First-principles data

optB88-vdW//rev-vdW-DF2 gives the HCO adsorbate on Mo(110) precovered with acetylacetonate (acac) at an areal density of 2.3 nm⁻² (1.75 nm² cell, acac: acetylacetonate) (remark: the same calculation in rev-vdW-DF2 missed its lab check on clean surfaces; the layer rearranges into a higher form than its reference, and a lower one may exist; the layer has a lower arrangement that the search missed; the clean surface's cell may differ in width) a change in E_ads with respect to the pristine surface (positive = less strongly bound) of 0.33 eV.